Calculated properties

Cs3CeAc3Se8 [R-3m] by r2SCAN+rVV10 => shortest Ce–Se bond length 2.89 angstrom, shortest Ac–Se bond length 3.10 angstrom, shortest Cs–Se bond length 3.63 angstrom
GdTbCu2O4 [P-3m1] by r2SCAN => shortest Cu–O bond length 1.80 angstrom, shortest Tb–O bond length 2.31 angstrom, shortest Gd–O bond length 2.32 angstrom